Calculated properties

Task: estimate the DFT-LDA result for a stack of two identically oriented WSe2 monolayers gliding from the AbA BcB to the AbA CaC arrangement (biaxial strain of -2%, stacking sequence read from the bottom up, capital letters denote anions) (remark: not checked against measurements).
Answer: 2D elastic constant C11 of one layer 156.7 N/m and 2D elastic constant C12 of one layer 26.6 N/m

Q: What does HSE give for a-InGaZnO (In:Ga:Zn = 2:1:3) with one O atom replaced by N (oxygen position formerly bound to one zinc atom at 2.16 Å and three indium atoms at 2.05, 2.28 and 2.29 Å) (remark: a learned potential made the glass; not checked against measurements, and a related check on crystals missed; a single hole may be bound too weakly; one site in one model)?
A: The effective correlation energy U is -0.31 eV.

Q: What does PBE0-D3(BJ)//ωB97X-D3(BJ) give for gaseous MoS2 (name: molybdenum disulfide) (remark: the singlet is spin-contaminated, so the true gap is probably about twice this)?
A: The electronic energy of the singlet relative to the triplet is 0.31 eV.

Q: What does HSE06 on r2SCAN geometries (VASP) give for Mg on In's site at the intrinsic stacking fault on (111) in InAs (space group F-43m) (charge -1) (remark: not checked against measurements; uncertain by about 0.005 eV from the potential step across the fault)?
A: The segregation energy (on the site nearest the fault plane, negative if bound, from the side of the polar fault on which the guest's energy is lower) is 0.007 eV and the segregation energy (on the lowest site near the fault, negative if bound, from the side of the polar fault on which the guest's energy is lower) is -0.006 eV.

Task: estimate the PBEsol ΔSCF on r2SCAN geometries result for a substitutional Sn impurity at the In site neighboring a Zn antisite on the Ga site in InGaZnO4 (space group #10) (Ga and Zn ordered in rows, charge 0, on the In site with 6 O at 2.17 to 2.23 Å, atom: O with 1 Zn at 2.07 Å, 1 Sn at 2.09 Å and 2 In at 2.21 Å, 2.1 Å from the defect) (remark: such values missed their lab check).
Answer: core-level O 1s binding-energy shift (relative to the same site in the perfect crystal) 0.08 eV and core-level O 1s binding-energy shift (relative to the mean over O's sites in the perfect crystal) -0.05 eV

Q: What does HSE06 on r2SCAN geometries give for an In atom (bonded to 6 O; 3.07 Å from the defect) at interstitial H (charge +1; as a hydroxyl; nearest metals In at 2.6 Å, In at 2.6 Å, In at 3.0 Å, In at 3.1 Å and In at 3.2 Å) in amorphous In-Ga-Zn oxide (In:Ga:Zn = 10:1:1) (remark: such values missed their lab check, which had only other elements; a learned potential made the glass; includes a lasting rearrangement of the glass)?
A: The quadrupole coupling C_Q of ¹¹⁵In is 160 MHz.

Q: What does transition-state theory on optB88-vdW//r2SCAN+rVV10 give for the reaction MoCl5 → MoCl4* + Cl* at a full inhibitor layer of aniline (bound by aniline → C6H6N* + ½ H2; 1.9 per nm²), less one molecule per cell, on bare ruthenium(0001) (A = 1.57 nm², P = 10 Pa) (remark: not checked against measurements; an unconfirmed saddle; its electronic state is in doubt; other bonds change too; the product can fall back, so it assumes a further step that takes 1 s; with estimated vibrations)?
A: The log10 of the net rate per site in s⁻¹, ignoring competing reactions (250 °C) is 4.0, the log10 of the net rate per site in s⁻¹, ignoring competing reactions (400 °C) is 3.5 and the log10 of the net rate per site in s⁻¹, ignoring competing reactions (550 °C) is 3.0.

Q: What does transition-state theory with Eckart tunneling on ωB97M-V//ωB97X-D3(BJ) (ωB97X-V for some structures) give for the gas-phase silylation WOCl4 + SiH2Cl2 → WO(SiHCl2)Cl3 + HCl (remark: not checked against measurements)?
A: The log10 of the reaction probability per collision (100 °C, high-pressure limit) is -25.4, the log10 of the reaction probability per collision (200 °C, high-pressure limit) is -21.1, the log10 of the reaction probability per collision (300 °C, high-pressure limit) is -18.3 and the log10 of the reaction probability per collision (400 °C, high-pressure limit) is -16.3.

Q: What does HSE give for C on Si's site next to a vacancy of Si in diamond cubic Si (space group Fd-3m) (charge +1, spin 1/2, about C3v symmetry, nucleus: Si with 4 Si at 2.35 to 2.36 Å, 6.16 Å from the atom with the most spin, mean of 3 alike) (remark: sensitive to the k-mesh)?
A: The net spin on the atom (in its Voronoi cell) is 0.006 electrons and the net p spin on the atom (in its PAW sphere) is 0.003 electrons.

Q: What does r²SCAN give for an O atom (bonded to 4 Zn; 3.15 Å from the defect) at an O vacancy holding two H (charge +2; as one H on metal and a hydroxyl; the missing O was bonded to 2 Ga and 1 Zn; nearest metals Ga at 1.8 Å, Ga at 1.9 Å, Zn at 2.3 Å, Zn at 2.7 Å and Zn at 3.6 Å) in amorphous GaZnO_x (Ga/Zn = 1/2) (remark: not checked against measurements; a learned potential made the glass; without the cell's charged background, about 0.2 eV higher per unit of positive charge; with the core hole its sign may differ)?
A: The initial-state O 1s binding-energy shift (relative to its element's mean in the defect-free film) is -0.34 eV and the initial-state O 1s binding-energy shift (relative to the same atom without the defect) is 0.14 eV.

Q: What does HISS give for near-interfacial V_O in Si0.75Ge0.25(001)/SiO2/HfO2 (Si0.75Ge0.25 pseudomorphic to Si) (0.7 Å into the amorphous SiO2 from interface 1, the upper (001) face of Si0.75Ge0.25 against SiO2, total charge 0, reaction: Si-Si + H2 → Si-H + H-Si) (remark: one path at one site in one model; not checked against measurements)?
A: The energy of the transition state relative to the neutral site alone and H2 in the gas is 1.77 eV and the energy of the final state relative to the neutral site alone and H2 in the gas is -0.90 eV.

Task: estimate the harmonic transition-state theory on rev-vdW-DF2 result for the reaction cyclo[CH(SiI3)CHCHCHCH]* → cyclo[CH(SiI2)CHCHCHCH]* + I* on Si-terminated hexagonal MoSi2(10-11) (remark: this method missed its lab check on barriers; the surface itself rearranges).
Answer: log10 of the backward rate constant in s⁻¹ (300 °C, per site at unit coverages) -2.0